Simulation summary

According to revTPSS, Mo2NbGe2 (space group P4/mbm) (remark: doubtful: it includes the strain energy of another functional's geometry) has an enthalpy of formation of -0.20 eV per atom.
According to N12, the silver mercury aluminum oxide AgHgAl₂O₄ (space group P6̄m2, #187) has an enthalpy of formation of -1.88 eV per atom.
At the GGA-PBEsol level, the magnesium bismuth oxide MgBi₂O₆ (space group P4̄2₁m, #113) shows a G_VRH of 52.25 GPa, an E_VRH of 137.4 GPa, an elastic tensor component C11 of 151.3 GPa, an elastic tensor component C12 of 112.0 GPa, an elastic tensor component C13 of 88.93 GPa and an elastic tensor component C33 of 239.7 GPa.
At the DFT-LDA level, C₁₀H₁₄FeN₄O₁₂ (space group P1̄, #2) (at p = 2 GPa) shows a maximum atom-resolved spin moment of 3.587 μB.
According to r²SCAN, intermetallic TaAu₃ (space group Pmmn, #59) has an atomic volume of 17.2 Å³ per atom.
At the HSE06+D3(BJ) level, C20H10F8O4 (space group P-1) shows a theoretical bandgap energy of 3.26 eV.
According to DFT-LDA, BaAlInPo4 (space group P422) (remark: doubtful: it includes the strain energy of another functional's geometry) has a ΔE relative to the I222 configuration of 2.642 meV atom⁻¹.
According to GGA-PBEsol, the lithium lutetium hydride LiLuH₄ (space group I4₁/a, #88) has a lowest photon energy hν with α ≥ 10 μm⁻¹ of 2.853 eV, an optical reflectivity at a wavelength of 589 nm of 18.35 %, an index of refraction at 589 nm of 2.499, an optical constant k at λ = 589 nm of 0.000, an index of refraction at 193 nm of 2.079 and an optical constant k at λ = 193 nm of 1.292.